Compound & Symmetry & Method & Calculated density [g/cc] & Cohesive energy (E$_{coh}$) [eV/atom] \\
\hline
CsZnSb(SO$_4$)$_3$ & P6$_3$ & r2SCAN & 3.72 & 4.20 \\